HSE06 predicts that an O atom (bonded to 2 Si at 1.64 Å with an angle of 157°; 1.6 Å from the defect's centre; 0.2 Å into the Si from the interface) at a Si dangling bond (backed by two Si and one O) (charge 0; spin moment 1 μB; 0.6 Å into the Si from the interface) in a stack of HfO$_{2}$ film on the Si(001) substrate (remark: one small model of the interface) has an O IAO charge (ground state) of -0.90 e.

TASK on r²SCAN geometries gives β-Ga$_{2}$O$_{3}$ (C2/m) with substitutional Ge_Ga at a concentration of 1.6×10²¹ cm⁻³ (4.17% of Ga sites) (neutral dopant in a periodic supercell, site coordinated by 4 O, undoped r2SCAN lattice parameters, C$_{s}$ site symmetry, without SOC) (remark: the same calculation in HSE06 missed its lab check; another form is close in energy, and other methods may prefer it) a theoretical change in the gap between the host-like VBM and CBM on doping of -0.167 eV.

r2SCAN predicts that phosphorus at the coincidence interface of iridium (111) with silicon-terminated 3C-SiC(111) (most stable interstitial site, solute density one per 0.77 nm², cells matched 4:3 at the surfaces, in-plane twist 30°, SiC strains 1.9% and 1.9%) (remark: not checked against measurements; an idealized interface, with no sites tried inside the SiC) has an impurity segregation energy with respect to the substitutional position in bulk Ir (negative = attractive) of 0.23 eV.

r²SCAN with spin–orbit coupling + Boltzmann transport with a constant mean free path predicts that NaCl-type ScSb (geometry optimized at the r²SCAN level) (remark: the same calculation in r2SCAN missed its lab check; without dispersion, so weakly bound layers or chains may lie too far apart; the mean Hall coefficient's sign depends on the scattering that is assumed) has an ordinary R$_{H}$ at 295 K (low-field limit, negative if electron-like) of -6.83 ×10⁻¹⁰ m³/C.

rev-vdW-DF2 predicts that CH$_{3}$NC(CH$_{3}$)(O)O on the (111) surface of copper (remark: some starts fell apart, so it may be short-lived) has an adsorbate net charge from Bader charge analysis of -1.54 e, an adsorption-induced work function change at a coverage of one adsorbate per 0.9 nm² of -0.49 eV and a highest adsorbate normal-mode frequency (harmonic approximation) of 3045 cm^-1.

r²SCAN molecular dynamics gives a recoiling Si atom in Si3N4 (β-Si3N4 structure, bonded to 4 N, 182-atom cell at 0 K, kicked about 3° off the line of one of its bonds, away from that neighbour, 68° from pointing at a bonded neighbour, 87° from the c axis, on a line that passes 1.4 Å from the N atom 4.8 Å ahead) (remark: not checked against measurements; from the kinematics of one head-on collision with a free atom) a kinematic threshold energy E$_{th}$ of incident Xe ions for any lasting lattice damage of 64.4 eV and a minimum electron kinetic energy to reach the recoil threshold for any residual lattice damage of 355 keV.

transition-state theory on optB88-vdW//r²SCAN+rVV10 (no better than guessing on published processes) predicts that the initial uptake of tetrakis(dimethylamido)molybdenum with no inhibitor on bare Mo(110) versus amorphous SiO2 with 4.1 OH per nm² (precursor at 10 Pa) (remark: r2SCAN+rVV10 missed its lab check on sticking probabilities; first steps on ideal surfaces, not a film's selectivity; one patch of a glass that a learned potential made; the slab has a lower form; this approach missed its lab check on selectivity; uptake on Mo(110) may be too high; uptake on SiO2 may be too high) has an orders of magnitude by which uptake on Mo(110) is faster than on SiO$_{2}$ at 150 °C of 0.0, an orders of magnitude by which uptake on Mo(110) is faster than on SiO$_{2}$ at 250 °C of 0.0 and an orders of magnitude by which uptake on Mo(110) is faster than on SiO$_{2}$ at 350 °C of 0.0.

HSE06 gives the $\mathrm{Ga_{Zn}}$-$\mathrm{V_{Zn}}$ complex in indium gallium zinc oxide InGaZnO$_{4}$ in P2/m, No. 10 (Ga and Zn ordered in rows, charge 0, spin 1/2, about Cs symmetry, nucleus: Zn with 4 O at 1.96 to 2.02 Å, 4.38 Å from the atom with the most spin) (remark: this charge is never the stable one; the isotropic part lacks core polarization) a smallest-magnitude principal value of the ⁶⁷Zn hyperfine tensor of -1.47 MHz, a principal component of A(⁶⁷Zn) with the second-largest absolute value of -2.15 MHz and a ⁶⁷Zn principal hyperfine coupling constant (largest in magnitude) of -2.69 MHz.

r2SCAN gives a Ga atom (bonded to 4 O; 3.04 Å from the defect) at an O vacancy (charge +2; the missing O was bonded to 3 Ga; nearest metals Ga at 2.3 Å, Ga at 2.4 Å, Ga at 2.7 Å, Ga at 3.0 Å and Ga at 3.3 Å) in Ga$_{2}$O$_{3}$ (amorphous) (remark: not checked against measurements; a learned potential made the glass; without the cell's charged background, about 0.2 eV higher per unit of positive charge; with the core hole its sign may differ) an initial-state ΔBE(Ga 1s) vs. the Ga mean in the defect-free film of 0.77 eV and a Ga 1s binding energy shift in the initial-state approximation, relative to the same atom without the defect of 0.25 eV.

r2SCAN gives the titanium nickel arsenide TiNiAs in Pnma, No. 62 (structure optimized with r2SCAN, axes chosen so that c > a > b) a specific Sharvin conductance, (111) plane of 0.335 ×10¹⁵ S/m².

ωB97M-V//ωB97X-D3(BJ) gives the gas-phase dissociative ionization e⁻ + ZnHCl → ZnCl⁺ + H + 2 e⁻ (remark: not checked against measurements) a thermodynamic threshold energy at 0 K of 12.30 eV.

harmonic transition-state theory on RPBE//rev-vdW-DF2 gives the RuF5 + AlCl3 → AlCl3F + RuF4 reaction with all species adsorbed on Al-terminated RuAl(100) a log10 of the forward reaction rate per site in s⁻¹ at unit coverages and 200 °C of 6.2, a log10 of the forward reaction rate per site in s⁻¹ at unit coverages and 300 °C of 7.4, a log10 of the forward reaction rate per site in s⁻¹ at unit coverages and 400 °C of 8.3 and a log10 of the reverse rate constant in s⁻¹ at 300 °C, per site at unit coverages of -9.4.

r²SCAN-D4//ωB97X-D3(BJ) predicts that the gas-phase dissociative electron attachment e⁻ + ZnMe(GeH3) → ZnMe⁻ + GeH3 (remark: not checked against measurements) has a thermodynamic threshold energy at 0 K of 2.07 eV.

harmonic transition-state theory on rev-vdW-DF2 gives the reaction CH3C(C)CH3* → CH3C(C)CH2* + H* on Al-terminated Al3Ti(110) (remark: this method missed its lab check on barriers) a log10(k$_{f}$/s⁻¹) at 200 °C of 2.4, a log10(k$_{f}$/s⁻¹) at 300 °C of 4.3, a log10(k$_{f}$/s⁻¹) at 400 °C of 5.6 and a log10 of the reverse rate constant in s⁻¹ at 300 °C, per site at unit coverages of 6.4.

RPBE//rev-vdW-DF2 predicts that the reaction of adsorbed SiCl with adsorbed H to form adsorbed HCl and adsorbed Si on rhodium (111) (remark: not checked against measurements) has a reaction energy for separately adsorbed reactants and products of 1.77 eV.

r²SCAN with a full core hole gives an O atom (neighbours In at 2.07 Å (which has 5 O), In at 2.11 Å (5 O), In at 2.14 Å (6 O)) in In$_{2}$O$_{3}$ (amorphous) (quenched, defect-free, sample ID 3, 1 eV broadening applied, energy calibrant: measured ZnO peak) (remark: not checked against measurements; a learned potential made the glass) a maximum cross-section σ$_{max}$ of the 1st of 3 O K-edge absorption peaks of 0.86 Mb, an O K-edge absorption cross section at the 2nd of 3 peaks of 0.69 Mb and a maximum cross-section of the 3rd of 3 peaks in the O K-edge absorption spectrum of 0.73 Mb.

ωB97M-V without VV10//ωB97X-D3(BJ) predicts that gaseous Pt(CO)2(PH3) (name: dicarbonyl(phosphine)platinum) has a dipole moment μ of 3.16 D.

harmonic transition-state theory on r²SCAN+rVV10//rev-vdW-DF2 gives the reaction Ni(CH2CHCH2)(Cp)* → Ni(Cp)* + CH2CHCH2* on Ni/Si-terminated NiSi(111) (remark: the same calculation in rev-vdW-DF2 missed its lab check on barriers) a log10(k$_{f}$/s⁻¹) at 200 °C of 8.6, a log10(k$_{f}$/s⁻¹) at 300 °C of 9.5, a log10(k$_{f}$/s⁻¹) at 400 °C of 10.2, a log10 of the reverse rate constant in s⁻¹ at 300 °C, per site at unit coverages of -15.5 and a base-10 logarithm of the reactive sticking coefficient at 300 °C of 0.0.

RPBE//rev-vdW-DF2 gives *TaCl$_{5}$ + *AlH$_{3}$ → *AlH$_{3}$Cl + *TaCl$_{4}$ on Al-terminated Al$_{3}$Ta(110) (remark: this method puts whole depositions too far uphill; the program warned about an electronic state) a reaction energy for separately adsorbed reactants and products of -0.85 eV.

HSE06 gives F on O's site in alpha-quartz GeO2 in P3121 (in its lowest form at each charge) (remark: not checked against measurements) a ΔE^f (q = +1, E$_{F}$ = E$_{v}$, hydrostatic, ΔV/V$_{0}$ = -1.5%) of -4 meV, a ΔE^f (q = +1, E$_{F}$ = E$_{v}$, hydrostatic, ΔV/V$_{0}$ = +1.5%) of 4 meV, a strain-induced shift in formation energy under -2% in-plane biaxial strain on (001), q = +1, E$_{F}$ = E$_{VBM}$ of -9 meV, a strain-induced shift in formation energy under +2% in-plane biaxial strain on (001), q = +1, E$_{F}$ = E$_{VBM}$ of 28 meV, a change in defect formation energy at -1% strain under uniaxial stress along [100] for charge state +1, most favorable orientation, Fermi level at the VBM of -12 meV and a change in defect formation energy at +1% strain under uniaxial stress along [100] for charge state +1, most favorable orientation, Fermi level at the VBM of -3 meV.

harmonic transition-state theory on rev-vdW-DF2 gives the loss of one Cl from adsorbed cyclopentadienyltitanium trichloride to AlCl2* producing CpTiCl2* and AlCl3* on Al-terminated γ-TiAl(110) (remark: this method missed its lab check on barriers; the program warned about an electronic state; the saddle is only one stage's, and another may be higher; a lower minimum lies just before the saddle; DFT didn't follow the whole path) a log10 of the forward reaction rate per site in s⁻¹ at unit coverages and 200 °C of 10.8, a log10 of the forward reaction rate per site in s⁻¹ at unit coverages and 300 °C of 11.0 and a log10 of the forward reaction rate per site in s⁻¹ at unit coverages and 400 °C of 11.2.

r2SCAN gives intermetallic Ag$_{2}$ScAl in Fm$\bar{3}$m, No. 225 (remark: not checked against measurements) a product of bulk resistivity and electron mean free path, ρ₀λ, for constant mean free path of 14.1 ×10⁻¹⁶ Ω m².

HSE06 gives an O atom (bonded to 2 Si at 1.63 to 1.64 Å with an angle of 147°; 2.7 Å from the defect's centre; 2.7 Å into the amorphous Si4O5N2 from the interface) at a Si dangling bond (backed by three Si, a model of the Pb1 centre) with added OH (charge 0; 0.1 Å into the amorphous Si4O5N2 from the interface) in a stack of Si$_{4}$O$_{5}$N$_{2}$ film on the Si(001) substrate (remark: one small model of the interface) an O IAO charge (ground state) of -0.90 e.

r²SCAN+rVV10 gives the reaction Cu(NMe2)* → Cu vacancy + Cu(NMe2)(g) at a top Cu atom (originally bonded to 3 I) on CuI(110) (1.52 nm² cell) (remark: not checked against measurements; includes a rearrangement of the surface; the vacancy's form may be peculiar to r2SCAN+rVV10) an energy change on desorption of the etch product of 4.15 eV.